First-principles data

| crystal | symmetry | theory | result |
|---|---|---|---|
| TaRu6In5 | Cmmm | r²SCAN | elastic constant C11 332 GPa; elastic constant C12 116 GPa; elastic constant C13 146 GPa; elastic constant C22 328 GPa; elastic constant C23 141 GPa; elastic constant C33 295 GPa |
| SnH2F2 | P21 | r2SCAN+rVV10 shifted to the HSE06 gap | direct absorption onset at α = 1 μm⁻¹ 5.14 eV; calculated absorption threshold measured from the band-gap energy 0.43 eV; direct absorption onset at α = 10 μm⁻¹ 5.27 eV; α_dir(589 nm) 0.00 per μm; theoretical maximum power conversion efficiency of a 0.5 μm thick solar cell from direct absorption 0.0 % |
| CoSbSe | Pmn21 | r²SCAN | n(Co 3d) per atom summed over filled states 7.9; band center ε_3d − EF of occupied Co states -2.01 eV; n(Sb 5s) per atom summed over filled states 1.7; band center ε_5s − EF of occupied Sb states -9.69 eV; n(Sb 5p) per atom summed over filled states 3.1; band center ε_5p − EF of occupied Sb states -3.77 eV |
| YCo3P2 | Pmmn | r²SCAN | bulk modulus 181 GPa |